Calculated properties

Within transition-state theory on r2SCAN+rVV10, the reaction Si-O + HBr → Si-Br + H-O of one molecule with one Si-O bond in methyl-terminated OSG (SiCOH) with Me/Si ≈ 0.67 (Si₂₇C₁₈O₄₅H₅₄ cell) (one bond chosen for a low TS, 1.65 Å long, coordination 3 O + 1 C at the attacked Si and 2 Si at the leaving O, angle at that O 127°) (remark: not checked against measurements; the glass is a bond-switching model; rough, as the saddle's unstable mode wasn't resolved; no tunnelling or back reaction) is found to have a decadic logarithm of the kinetic prefactor in s⁻¹ with the zero-point vibrational term at 900 °C of 11.7.

H at the coincidence interface of Mo(110) with Ta-terminated WC-type TaN(0001) (one solute atom per 1.05 nm², matched at 15:14 surface cells, rotated by 0.4°, TaN strained by 1.4% and -0.7%) was studied in PBEsol (remark: the same calculation in r2SCAN missed its lab check; an idealized interface, with no sites tried inside the TaN), where its Rice-Wang strengthening energy per solute atom (positive = strengthening, negative = embrittling), solute remaining on the Mo surface equals -0.50 eV.

the reaction Ni(Me-amd)* → Ni* + Me-amd* on Ni-terminated δ-Ni2Si(100) (axes b < a < c) (Me-amd: N,N'-dimethylacetamidinate) was studied in r2SCAN+rVV10//rev-vdW-DF2 (remark: the same calculation in rev-vdW-DF2 missed its lab check), where its reaction barrier measured from the adsorbed reactant equals 0.48 eV.

Within HSE06 on r2SCAN+rVV10 geometries, HfO₂ with molybdenum on 6.25% of its cation sites and charge-compensating vacancies on 3.12% of its cation sites, in the polar orthorhombic Pca2_1 phase (zero pressure, single Hf₂₉Mo₂O₆₄ SQS realization, uniform (no nucleation or domain walls) switching through the tetragonal phase) (remark: the tetragonal structure is distorted) is found to have a calculated energy band gap (at the transition state) of 3.12 eV.

Interstitial Ir in alpha-quartz SiO2 in P3221 (net spin 0 μB at charge +3 and 1 μB at charge +2, in a metastable form at charge +2) was studied in DD-r2SCAN (remark: an unsure charge correction), where its ε(3+/2+) − E_v equals 1.65 eV and its E_c − ε(3+/2+) equals 8.93 eV.

Within r2SCAN + a Boltzmann size-effect model, L21 ScCu₂In (J ∥ [110] on (001), single crystal, Fuchs-Sondheimer-type diffuse surfaces with p = 0) (remark: not checked against measurements; its bulk resistivity comes from a calculation that missed its lab check) is found to have a 295 K resistivity of a square nanowire, 5 nm × 5 nm cross-section of 45.3 uOhm cm, a 295 K resistivity of a square nanowire, 10 nm × 10 nm cross-section of 28.9 uOhm cm and a 295 K resistivity of a square nanowire, 20 nm × 20 nm cross-section of 20.9 uOhm cm.

The reaction HF(g) → HF(surface, split or whole) on AlN(10-10), with one F on each top Al and one H on each top N, after adsorbing 1.1 HF per nm² (0.93 nm^2 surface supercell) was studied in RPBE//r2SCAN+rVV10 (remark: not checked against measurements), where its mean ΔE_rxn from zero up to this coverage equals -0.15 eV.

Within r2SCAN+rVV10, the reaction MoCl5 → MoCl4* + Cl* at a full inhibitor layer of (dimethylamino)trimethylsilane (bound by SiMe3(NMe2) → SiC5H14N* + ½ H2; 1.8 per nm²) on bare Pt(111) surface (simulation cell cross-section 1.67 nm²) (remark: not checked against measurements; the inhibitors move aside, over an unknown barrier) is found to have a reaction energy to the adsorbed products, relative to the separated reactants of -2.16 eV.

A gain peak (mostly the O-H stretch of weakly hydrogen-bonded OH bonded to three Mg) in the infrared difference spectrum (after less before, reacting groups only, field normal to the surface, 20 cm-1 line width) of the step O-H* + SiMe3(NMe2) → O-SiMe3* + HNMe2 on hydroxylated MgO(111), with 13.1 bridging OH per nm² (supercell cross-section 0.9 nm²) was studied in r2SCAN+rVV10 (remark: such values missed their lab check in r2SCAN+rVV10; the product may have lower forms), where its harmonic frequency equals 3942 1/cm.

Cu on the Si site at the (114)[11̄0] symmetric tilt grain boundary in C11b WSi₂ (most open Si substitutional site, solute coverage 1/0.82 nm⁻²) was studied in r²SCAN (remark: not checked against measurements), where its energy change on moving the solute from a substitutional site in bulk WSi₂ to the segregation site equals -0.55 eV.

The reaction [C2H2N3]* + Ru(EtCp)2 → EtCp* + [C2H2N3]Ru(EtCp) (Ru(EtCp)2 = bis(ethylcyclopentadienyl)ruthenium) at a full inhibitor layer of 1,2,4-triazole (bound by triazole + NH2* → C2H2N3* + NH3; 3.4 per nm²) on amorphous Si₃N₄ with 4.3×10¹⁴ cm⁻² NH₂ and 4.3×10¹⁴ cm⁻² NH (simulation cell cross-section 1.16 nm²) was studied in optB88-vdW//r2SCAN+rVV10 (remark: not checked against measurements; from a constrained structure, not a true saddle; its edge-sharing tetrahedra may be unusually reactive; one patch of a glass that a learned potential made; the slab has a lower form), where its energy of the transition state with respect to the separated reactants equals 3.67 eV and its reaction barrier from the adsorbed state equals 4.76 eV.

Within RPBE//rev-vdW-DF2, CH₂N(ads) → CH₂(ads) + N(ads) on the Ru(101̄1) surface (remark: not checked against measurements) is found to have a reaction energy with each species adsorbed separately of -0.40 eV.

The V_Al–S complex in Al₃Sc in No. 221 (S adjacent to 8 Al and 4 Sc, including the cost of creating the Al vacancy, relative to gas-phase S₂ and pure aluminum) was studied in r²SCAN (remark: not checked against measurements), where its heat of solution without zero-point correction equals 0.06 eV and its ZPE-corrected solution energy equals 0.06 eV.

The reaction Zr(hfac)* + F* + Hhfac(g) → Zr(hfac)2* + HF(g) at the added Zr atom (originally bonded to 6 F) on β-ZrF4(100) with one added ZrF4 unit (1.54 nm² cell) was studied in r2SCAN+rVV10 (remark: not checked against measurements), where its energy of reaction for ligand uptake equals -0.43 eV.

the gas-phase dissociation MnF3⁺ → MnF2⁺ + F was studied in ωB97M-V//ωB97X-D3(BJ) (remark: not checked against measurements), where its E_diss at 0 K equals 2.35 eV.

the reaction NO* → N* + O* on Si-terminated C54-TiSi2(111) was studied in harmonic transition-state theory on r2SCAN+rVV10//rev-vdW-DF2 (remark: the same calculation in rev-vdW-DF2 missed its lab check on barriers), where its base-10 logarithm of the forward reaction rate constant in s⁻¹ at 200 °C equals 12.3, its base-10 logarithm of the forward reaction rate constant in s⁻¹ at 300 °C equals 12.4, its base-10 logarithm of the forward reaction rate constant in s⁻¹ at 400 °C equals 12.5 and its log10 of the reverse reaction rate per site in s⁻¹ at unit coverages and 300 °C equals -16.4.